Computed values

- bare buckled-dimer Ge(100)-p(2×2) + Cl (6.3 nm⁻²), recoil ejection of GeCl from the surface, kick along the outward normal to the group GeCl as a whole, which has 3 Ge-Ge bonds to the surface and whose Ge lies 2.03 Å below the highest atom, 1.28 nm² cell at 0 K, one trajectory after a recoil of 6.591 eV: r2SCAN molecular dynamics force on GeCl at 15.8 fs (positive back toward the surface) 2.77 eV/Å, force on GeCl at 32.64 fs (positive back toward the surface) 3.53 eV/Å, force on GeCl at 51.77 fs (positive back toward the surface) 1.84 eV/Å, force on GeCl at 78.95 fs (positive back toward the surface) 0.82 eV/Å, force on GeCl at 105.03 fs (positive back toward the surface) 0.85 eV/Å, force on GeCl at 131.23 fs (positive back toward the surface) 0.85 eV/Å